[HSE06+D3(BJ)//r2SCAN+rVV10] isolated Bi adatom on clean β-Si₃N₄(0001), no chemical reaction with the support (remark: the same calculation in r2SCAN+rVV10 missed its lab check; the surface is metastable, as it has a lower form): E_bind vs. free atom (> 0 if bound) = 3.04 eV
[DFT (r2SCAN)] OsAl (Pm3̄m, #221), vacancy-mediated zinc diffusion, substitutional on the Al site, paired with V_Al (remark: this method missed its lab check; an upper bound): activation energy of diffusion at a fixed vacancy concentration = 3.83 eV
[DFT (r2SCAN)] amorphous Ga2O3, O atom (bonded to 3 Ga; 3.61 Å from the defect) at an O vacancy holding one H (charge +1; as H on metal; the missing O was bonded to 3 Ga; nearest metals Ga at 1.8 Å, Ga at 2.1 Å, Ga at 2.4 Å, Ga at 3.2 Å and Ga at 3.5 Å) (remark: such values missed their lab check; a learned potential made the glass): nuclear quadrupole coupling constant C_Q of ¹⁷O = 6.33 MHz, electric field gradient asymmetry parameter = 0.37
[DFT (r2SCAN)] a-In–Ga–Zn–O with cation ratio In:Ga:Zn = 2:1:2, O atom (bonded to 1 Ga and 3 Zn; 2.77 Å from the defect) at an O vacancy holding one H (charge -1; as H on metal; the missing O was bonded to 1 In, 1 Ga and 1 Zn; nearest metals Ga at 1.8 Å, Zn at 1.9 Å, Zn at 2.5 Å, In at 2.7 Å and Ga at 3.6 Å) (remark: such values missed their lab check; a learned potential made the glass; it may ionize in a larger cell; metals trap two of the electrons, and in HSE06 such forms are almost never as stable as charge +1): nuclear quadrupole coupling constant C_Q of ¹⁷O = -3.65 MHz, electric field gradient asymmetry parameter = 0.81
[r2SCAN+rVV10] Ru at the coherent Cu(111)–2 ML h-BN interface, most stable site, solute coverage 1 atom per 0.66 nm², 1:1 coincidence cell, 0° rotation, BN strained 0.7% and 0.7% (remark: an idealized interface, with no sites tried inside the BN): shortest Ru-Cu distance from the solute = 2.51 Å, net Bader charge of the Ru solute = -0.21 e, Hirshfeld spin moment of the Ru solute = 0.00 μ_B, site volume of the Ru solute from Voronoi tessellation = 11.6 Å³
[r2SCAN+rVV10 on rev-vdW-DF2 geometries] clean AlN(101̄0), ordered monolayer of the sulfonic acid C12H26O3S (R-SO3H → RSO3* + H*, R = dodecyl, H* on a surface anion), 3.24 molecules/nm², 1 per cell (remark: this kind of calculation missed its lab check; such changes were mostly too negative): work function change upon coating (vacuum level shift, no band bending) = -0.65 eV
[PBE0-D3(BJ)/SMD//B3LYP-D4] the aqueous cleavage of the Si-Si bond of Si(SiH3)3-SiH3 (a cluster model of silicon) by HF2⁻ with NH4⁺, 3 further explicit waters, etchant at 1 mol/L, its parts already together, direct path with no adduct (remark: this method missed its lab check; the change with temperature is unreliable): decadic logarithm of the Eyring–Polanyi rate per bond in s⁻¹ at 80 °C with the pre-formed etchant complex at 1 mol dm⁻³ = -10.1
[hybrid DFT (HSE06)] monoclinic HfO₂ (P2₁/c, #14), defect pair of an yttrium-on-hafnium substitution and a lutetium-on-hafnium substitution, charge -1, spin 1/2, about C1 symmetry, nucleus: O with 2 Hf at 1.99 to 2.11 Å and 1 Y at 2.17 Å, 2.92 Å from the atom with the most spin (remark: this charge is never the stable one): l = 1 component of the spin population in the atom's PAW sphere = 0.023 electrons
[hybrid DFT (HSE06)] 2H-WSe₂, selenium vacancy, N↑ − N↓ equivalent to 0 μB at q = 0 and 1 μB at q = -1 (remark: such values missed their lab check): emission linewidth at 0 K for electron capture by the 0 charge state = 0.10 eV, emission linewidth at 0 K for hole capture by the -1 charge state = 0.09 eV
[rev-vdW-DF2//r2SCAN+rVV10] XeF2 adsorbed on bare bixbyite Y2O3(111), coverage 0.52 per nm², reacted: split into Xe (on Y) and 2 × F (on Y), 2 Xe-F bonds opened (remark: not checked against measurements; other products may be lower): reactive adsorption energy relative to the gas-phase molecule (negative = exothermic) = -4.09 eV
[hybrid DFT (HSE06)] monoclinic (P21/c) Hf0.75Zr0.25O2 with Ge on 6.25% of the cation sites, stress-free, one quasi-random Hf23Zr7Ge2O64 cell (remark: not checked against measurements): orientationally averaged ε_∞ = 4.31
[optB86b-vdW on r2SCAN geometries] ZrB₂ (P6/mmm, #191), iron interstitial migration (remark: not checked against measurements; may not be converged with the cell's size): transition-state solution energy of Fe, highest saddle, vs. elemental bulk Fe = 8.16 eV